Computed values

| formula | symmetry | system | functional | electronic density of states near the Fermi level (within about 0.4 eV) [states/eV per atom] |
|---|---|---|---|---|
| ordered Zr0.5Ti0.5Te2 | P2/m | point defect Ag_Zr, 1-in-4 replacement | rVV10 | 0.504 |